{"compound": "Ca₅Y₃Cu₈O₁₆", "space_group": "P4/mmm", "method": "r²SCAN", "reflectance contrast between polarisations at 633 nm [points]": 8, "mean imaginary relative permittivity ε″ due to interband transitions in the 800–2500 nm range": 0.2, "average C_abs/V of a small sphere in water (λ = 700–1350 nm) [μm² per μm³]": 29.6, "average C_abs/V of a small sphere in water (λ = 400–700 nm) [μm² per μm³]": 11.8}
{"compound": "BiTiWO₆", "space_group": "R3", "method": "r²SCAN", "reflectance contrast between polarisations at 633 nm [points]": 3, "mean imaginary relative permittivity ε″ due to interband transitions in the 800–2500 nm range": 1.5, "average C_abs/V of a small sphere in water (λ = 700–1350 nm) [μm² per μm³]": 22.5, "average C_abs/V of a small sphere in water (λ = 400–700 nm) [μm² per μm³]": 2.0}
{"compound": "Sc3Zr2N5", "space_group": "I4/mmm", "method": "r2SCAN+rVV10", "reflectance contrast between polarisations at 633 nm [points]": 20}
{"compound": "Li3MgHf8Zr4N16", "space_group": "I4/mmm", "method": "r²SCAN", "reflectance contrast between polarisations at 633 nm [points]": 13, "mean imaginary relative permittivity ε″ due to interband transitions in the 800–2500 nm range": 0.3, "average C_abs/V of a small sphere in water (λ = 700–1350 nm) [μm² per μm³]": 36.2, "average C_abs/V of a small sphere in water (λ = 400–700 nm) [μm² per μm³]": 8.8}
{"compound": "ZnSc₈Ti₉N₁₈", "space_group": "R3̄m", "method": "r²SCAN", "reflectance contrast between polarisations at 633 nm [points]": 10, "mean imaginary relative permittivity ε″ due to interband transitions in the 800–2500 nm range": 4.6, "average C_abs/V of a small sphere in water (λ = 700–1350 nm) [μm² per μm³]": 23.0, "average C_abs/V of a small sphere in water (λ = 400–700 nm) [μm² per μm³]": 15.9}
{"compound": "Be₁₂SiB₆", "space_group": "Pmm2", "system": "wavelength: 633, thickness: 10", "method": "GGA-PBEsol", "reflectance contrast between polarisations at 633 nm [points]": 22, "CIELAB a* − b*": 47}
{"compound": "SrBiTi₂O₆", "space_group": "Fm3̄m", "method": "r²SCAN", "reflectance contrast between polarisations at 633 nm [points]": 0, "mean imaginary relative permittivity ε″ due to interband transitions in the 800–2500 nm range": 3.9, "average C_abs/V of a small sphere in water (λ = 700–1350 nm) [μm² per μm³]": 28.8, "average C_abs/V of a small sphere in water (λ = 400–700 nm) [μm² per μm³]": 4.7}
{"compound": "Mo2C8O2NCl4", "space_group": "Amm2", "system": "wavelength: 633, thickness: 10", "method": "r²SCAN", "reflectance contrast between polarisations at 633 nm [points]": 77}